Computed values

With transition-state theory on rev-vdW-DF2//r2SCAN+rVV10, we obtain for tetrakis(dimethylamido)hafnium adsorbed on a full inhibitor layer of CF3COOH (bound by CF3COOH → C2OF3* + O* + ½ H2; 3.4 per nm²) on bare (110) face of tungsten (1.48 nm² cell) (remark: not checked against measurements; the adsorbed precursor is ionized, so this holds only at about one per cell; with estimated vibrations) an Arrhenius activation energy Ea,des for desorption of the intact molecule, T = 250 °C of 0.99 eV, a log10 of the molecular desorption rate constant in s⁻¹ at 150 °C of 7.3, a log10 of the molecular desorption rate constant in s⁻¹ at 250 °C of 9.6 and a log10 of the molecular desorption rate constant in s⁻¹ at 350 °C of 11.1.

With transition-state theory on rev-vdW-DF2//r2SCAN+rVV10, we obtain for WCl5 adsorbed on a full inhibitor layer of (dimethylamino)trimethylsilane (bound by SiMe3(NMe2) + H* → SiC3H9* + C2H7N; 2.8 per nm²), less one molecule per cell, on amorphous SiO2 with 4.1 OH/nm² (1.45 nm² cell) (remark: not checked against measurements; one patch of a glass that a learned potential made; the slab has a lower form; with estimated vibrations) an Arrhenius activation energy Ea,des for desorption of the intact molecule, T = 400 °C of 0.58 eV, a log10 of the molecular desorption rate constant in s⁻¹ at 250 °C of 11.7 and a log10 of the molecular desorption rate constant in s⁻¹ at 400 °C of 12.9.

With transition-state theory on rev-vdW-DF2//r2SCAN+rVV10, we obtain for Mo(CO)6 adsorbed on a full inhibitor layer of butylamine (bound by BuNH2 + OH* → C4H10N* + H2O; 3.6 per nm²), less one molecule per cell, on amorphous Al2O3 with 7.2 OH/nm² (1.11 nm² cell) (remark: not checked against measurements; one patch of a glass that a learned potential made; the slab has a lower form; with estimated vibrations) an Arrhenius activation energy Ea,des for desorption of the intact molecule, T = 250 °C of 0.42 eV, a log10 of the molecular desorption rate constant in s⁻¹ at 150 °C of 11.4, a log10 of the molecular desorption rate constant in s⁻¹ at 250 °C of 12.4 and a log10 of the molecular desorption rate constant in s⁻¹ at 350 °C of 13.0.

With transition-state theory on rev-vdW-DF2//r2SCAN+rVV10, we obtain for bis(cyclopentadienyl)ruthenium adsorbed on a full inhibitor layer of pyridine (bound by pyridine → pyridine*; 2.5 per nm²), less one molecule per cell, on bare (0001) face of ruthenium (1.57 nm² cell) (remark: not checked against measurements; with estimated vibrations) an Arrhenius activation energy Ea,des for desorption of the intact molecule, T = 250 °C of 0.68 eV, a log10 of the molecular desorption rate constant in s⁻¹ at 150 °C of 9.2, a log10 of the molecular desorption rate constant in s⁻¹ at 250 °C of 10.8 and a log10 of the molecular desorption rate constant in s⁻¹ at 350 °C of 11.8.

Calculations on Mo(CO)6 adsorbed on a full inhibitor layer of acetic acid (bound by AcOH + NH2* → C2H3O2* + NH3; 4.3 per nm²), less one molecule per cell, on NH2/NH-terminated amorphous Si3N4 (4.3 NH2/nm², 4.3 NH/nm²) (1.16 nm² cell) with transition-state theory on optB88-vdW//r2SCAN+rVV10 (remark: not checked against measurements; one patch of a glass that a learned potential made; the slab has a lower form; with estimated vibrations) yield an Arrhenius activation energy Ea,des for desorption of the intact molecule, T = 250 °C of 0.65 eV, a log10 of the molecular desorption rate constant in s⁻¹ at 150 °C of 8.6, a log10 of the molecular desorption rate constant in s⁻¹ at 250 °C of 10.1 and a log10 of the molecular desorption rate constant in s⁻¹ at 350 °C of 11.1.

With transition-state theory on rev-vdW-DF2//r2SCAN+rVV10, we obtain for tetrakis(dimethylamido)hafnium adsorbed on a full inhibitor layer of acetic acid (bound by AcOH → C2H3O* + O* + ½ H2; 3.9 per nm²) on bare (110) face of molybdenum (1.54 nm² cell) (remark: not checked against measurements; with estimated vibrations) an Arrhenius activation energy Ea,des for desorption of the intact molecule, T = 250 °C of 0.65 eV, a log10 of the molecular desorption rate constant in s⁻¹ at 150 °C of 11.3 and a log10 of the molecular desorption rate constant in s⁻¹ at 250 °C of 12.8.

With transition-state theory on HSE06-D3(BJ)//r2SCAN+rVV10, we obtain for MoOCl4 adsorbed on (-111) facet of monoclinic HfO2 bearing 2.3 terminal and 6.9 bridging chlorine atoms per square nanometer (1.31 nm² cell) (remark: not checked against measurements; includes the strain of a crowded layer) an Arrhenius activation energy Ea,des for desorption of the intact molecule, T = 250 °C of 0.73 eV, a log10 of the molecular desorption rate constant in s⁻¹ at 150 °C of 8.1, a log10 of the molecular desorption rate constant in s⁻¹ at 250 °C of 9.8, a log10 of the molecular desorption rate constant in s⁻¹ at 350 °C of 10.9 and a log10 of the molecular desorption rate constant in s⁻¹ at 450 °C of 11.7.

Calculations on trimethylaluminium adsorbed on a full inhibitor layer of butanethiol (bound by BuSH → C4H9S* + ½ H2; 6.1 per nm²), less one molecule per cell, on bare (111) face of copper (1.48 nm² cell) with transition-state theory on optB88-vdW//r2SCAN+rVV10 (remark: not checked against measurements; with estimated vibrations) yield an Arrhenius activation energy Ea,des for desorption of the intact molecule, T = 250 °C of 0.55 eV, a log10 of the molecular desorption rate constant in s⁻¹ at 150 °C of 10.8, a log10 of the molecular desorption rate constant in s⁻¹ at 250 °C of 12.1 and a log10 of the molecular desorption rate constant in s⁻¹ at 350 °C of 12.9.